Simulation summary

Compound & Symmetry & System & Method & Remark & Formation energy from the elements [eV atom⁻¹] \\
\hline
LaScAl$_{2}$O$_{6}$ & P$\bar{3}$m1 & - & GGA-PBEsol & - & -3.2 \\
PbSnSe$_{2}$Te & - & sheet & PET-OMat-S (machine-learned potential) & doubtful: it includes the strain energy of another functional's geometry & -0.3 \\
ordered LuGa$_{0.5}$Al$_{0.5}$O$_{3}$ & Cm & - & GGA-PBEsol & - & -3.0 \\
WMn & R$\bar{3}$m & - & GGA-PBE & not the ground state & 0.4 \\